Relaxed structures from a DFT study of Al on C's site next to a vacancy of C in C (Fd-3m)

They can include metastable forms and reference structures, such as a clean host or a free molecule. Learned potentials proposed many of the starting structures, and made any amorphous part.

A periodic cell (AlC214, charge -3), relaxed in HSE06:
215
Lattice="0 0 10.6793 0 -10.6793 0 10.6793 0 0" pbc="T T T"
C 4.031 -6.701 0.333
C 0.444 -10.241 0.446
C 4.004 -10.231 0.441
C 7.565 -10.234 0.442
C 2.221 -8.453 0.44
C 5.781 -8.451 0.439
C 9.329 -8.471 0.441
C 0.422 -6.713 0.429
C 7.562 -6.674 0.441
C 5.783 -4.891 0.44
C 4.043 -3.092 0.429
C 7.572 -3.113 0.446
C 5.801 -1.319 0.441
C 9.352 -4.901 0.45
C 0.473 -3.142 0.481
C 2.231 -1.343 0.45
C 9.348 -1.339 0.451
Al 2.67 -5.34 0.889
C 10.218 -9.36 1.337
C 3.109 -9.337 1.328
C 6.671 -9.34 1.327
C 1.296 -7.588 1.349
C 8.447 -7.566 1.332
C 4.867 -7.537 1.297
C 6.667 -5.778 1.328
C 10.236 -5.788 1.338
C 4.918 -3.966 1.349
C 8.457 -4.005 1.337
C 3.118 -2.226 1.338
C 6.69 -2.209 1.337
C 10.238 -2.228 1.339
C 1.336 -0.448 1.337
C 4.896 -0.438 1.332
C 8.454 -0.445 1.336
C 1.308 -3.978 1.445
C 2.222 -10.231 2.223
C 5.779 -10.223 2.22
C 9.335 -10.239 2.225
C 0.419 -8.477 2.22
C 3.986 -8.427 2.205
C 7.554 -8.449 2.22
C 5.758 -6.655 2.205
C 9.339 -6.675 2.224
C 7.562 -4.892 2.223
C 5.807 -3.089 2.22
C 9.342 -3.115 2.233
C 0.445 -1.332 2.233
C 4.005 -1.33 2.224
C 7.569 -1.326 2.225
C 2.114 -6.701 2.25
C 0.422 -4.879 2.262
C 4.031 -4.784 2.25
C 2.21 -3.092 2.262
C 1.326 -9.347 3.114
C 4.882 -9.326 3.101
C 8.446 -9.342 3.112
C 6.656 -7.552 3.101
C 10.222 -7.568 3.118
C 3.078 -7.537 3.086
C 1.296 -5.8 3.137
C 8.447 -5.783 3.115
C 4.867 -5.748 3.086
C 3.13 -3.966 3.137
C 6.677 -3.996 3.114
C 10.212 -4.008 3.139
C 1.339 -2.202 3.139
C 4.898 -2.212 3.118
C 8.454 -2.221 3.118
C 3.113 -0.438 3.115
C 6.672 -0.436 3.112
C 10.23 -0.444 3.118
C 0.441 -10.235 4.008
C 4.001 -10.223 3.998
C 7.56 -10.229 4.002
C 2.219 -8.451 4
C 9.335 -8.454 4.004
C 5.774 -8.443 3.993
C 0.419 -6.671 4.027
C 3.986 -6.655 3.977
C 7.554 -6.67 3.998
C 2.221 -4.891 4.003
C 5.781 -4.889 4
C 9.329 -4.892 4.02
C 0.441 -3.111 4.016
C 4.001 -3.089 4.027
C 7.565 -3.111 4.008
C 2.222 -1.319 4.02
C 5.784 -1.325 4.004
C 9.344 -1.335 4.009
C 3.107 -9.34 4.89
C 6.668 -9.338 4.887
C 10.23 -9.345 4.894
C 1.326 -7.565 4.896
C 4.882 -7.552 4.876
C 8.446 -7.563 4.891
C 3.109 -5.778 4.886
C 6.671 -5.777 4.89
C 10.218 -5.787 4.909
C 1.335 -4.004 4.899
C 4.895 -3.996 4.896
C 8.45 -4.004 4.903
C 3.118 -2.209 4.909
C 6.675 -2.22 4.894
C 10.234 -2.225 4.903
C 1.334 -0.44 4.903
C 4.893 -0.436 4.891
C 8.453 -0.443 4.895
C 2.223 -10.235 5.784
C 5.783 -10.229 5.779
C 9.343 -10.236 5.785
C 0.441 -8.458 5.784
C 7.56 -8.453 5.779
C 4.001 -8.449 5.773
C 2.222 -6.674 5.781
C 5.779 -6.67 5.773
C 9.335 -6.675 5.788
C 0.444 -4.896 5.791
C 4.004 -4.892 5.781
C 7.565 -4.893 5.784
C 2.227 -3.113 5.791
C 5.788 -3.111 5.784
C 9.347 -3.116 5.793
C 0.446 -1.338 5.793
C 4.006 -1.326 5.788
C 7.566 -1.334 5.785
C 1.334 -9.353 6.669
C 4.893 -9.342 6.665
C 8.453 -9.345 6.672
C 3.113 -7.566 6.666
C 6.672 -7.563 6.665
C 10.23 -7.568 6.673
C 1.336 -5.787 6.677
C 4.896 -5.783 6.666
C 8.454 -5.786 6.673
C 3.118 -4.005 6.677
C 6.684 -4.004 6.669
C 10.24 -4.009 6.684
C 1.339 -2.23 6.684
C 4.898 -2.221 6.673
C 8.459 -2.226 6.678
C 3.116 -0.445 6.673
C 6.676 -0.443 6.672
C 10.236 -0.45 6.678
C 2.222 -8.471 7.548
C 5.801 -4.892 7.548
C 0.446 -10.243 7.566
C 4.006 -10.239 7.554
C 7.566 -10.236 7.563
C 5.784 -8.454 7.554
C 9.344 -8.459 7.563
C 0.445 -6.684 7.561
C 4.005 -6.675 7.559
C 7.569 -6.675 7.554
C 2.231 -4.901 7.571
C 9.348 -4.902 7.568
C 0.457 -3.127 7.582
C 4.014 -3.115 7.561
C 7.573 -3.116 7.566
C 2.232 -1.339 7.568
C 5.789 -1.335 7.563
C 9.351 -1.341 7.57
C 3.118 -9.36 8.437
C 6.675 -9.345 8.449
C 1.339 -7.59 8.431
C 4.898 -7.568 8.441
C 8.454 -7.568 8.45
C 6.69 -5.787 8.437
C 4.92 -4.008 8.431
C 4.898 -0.444 8.45
C 10.234 -9.354 8.454
C 3.118 -5.788 8.455
C 10.238 -5.79 8.457
C 1.354 -4.024 8.481
C 8.465 -4.009 8.459
C 3.12 -2.228 8.457
C 6.684 -2.225 8.454
C 10.245 -2.236 8.465
C 1.339 -0.456 8.459
C 8.459 -0.45 8.455
C 2.227 -10.241 9.342
C 5.788 -10.235 9.34
C 9.347 -10.243 9.345
C 0.441 -8.467 9.34
C 4.001 -8.477 9.318
C 7.565 -8.458 9.34
C 2.21 -6.713 9.32
C 5.807 -6.671 9.318
C 9.342 -6.684 9.343
C 4.043 -4.879 9.32
C 7.572 -4.896 9.342
C 5.797 -3.111 9.34
C 4.014 -1.332 9.343
C 7.573 -1.338 9.345
C 0.473 -4.932 9.371
C 2.262 -3.142 9.371
C 9.363 -3.127 9.356
C 0.457 -1.353 9.356
C 8.45 -9.353 10.233
C 1.335 -9.349 10.233
C 4.895 -9.347 10.224
C 3.13 -7.588 10.195
C 6.677 -7.565 10.224
C 10.212 -7.59 10.237
C 1.308 -5.895 10.207
C 4.918 -5.8 10.195
C 8.457 -5.787 10.234
C 3.225 -3.978 10.207
C 6.679 -4.004 10.233
C 4.92 -2.202 10.237
C 8.465 -2.23 10.237
C 10.24 -0.456 10.237
C 3.118 -0.448 10.234
C 6.684 -0.44 10.233
C 10.261 -4.024 10.253
C 1.354 -2.252 10.253
